Computed values

Q: What does DFT-r2SCAN give for RbGeH3 in #11?
A: The mean electron effective mass is 0.63 m_e.

Q: What does DFT-PBEsol give for ZrSi2O6 in #15 (remark: doubtful)?
A: The mean electron effective mass is 3.92 m_e.

Task: estimate the DFT-HSE06 result for K3ScH4F2 in P-1.
Answer: mean electron effective mass 1.11 m_e

Task: estimate the DFT-PBEsol result for Rb2YScS4 in P-3m1.
Answer: mean electron effective mass 0.66 m_e

Q: What does r²SCAN+D3(BJ)-ATM give for Sr2SiO4 in #70?
A: The mean electron effective mass is 0.43 m_e.

Q: What does HISS give for LaYO3 in #12 (remark: doubtful)?
A: The mean electron effective mass is 1.00 m_e.

Task: estimate the DFT (LDA) result for CdSnZnO3 in #11.
Answer: mean electron effective mass 0.51 m_e

Task: estimate the DFT-HSE06 result for SbNO in #9.
Answer: mean electron effective mass 0.47 m_e